DFT results

crystal; space group; method; theoretical Eg (direct) [eV]
K2Ca2Si2O7; C2/m; hybrid DFT (HSE06); 5.26